Simulation summary

Compound & Symmetry & Method & Calculated lowest direct G₀W₀ quasiparticle gap including SOC [eV] & Calculated Eg,dir − Eg (G0W0+SOC) [eV] \\
\hline
Na2H4Te2O7 & #2 & G0W0@r²SCAN (with r²SCAN's spin-orbit coupling added) & 6.22 & 0.04 \\
Hg3P2Cl2 & #12 & G0W0@r²SCAN (with r²SCAN's spin-orbit coupling added) & 2.63 & 0.79 \\